DFT results

Compound	Symmetry	Case	Theory	Result
tetragonal KMgSb	P4/nmm, tetragonal	neutral Mg vacancy (VMg)	r²SCAN+rVV10	change of the net moment by a vacancy 0.00 μB
LaPtAl3	I4mm	(101) surface	r2SCAN	surface energy 1.47 J/m2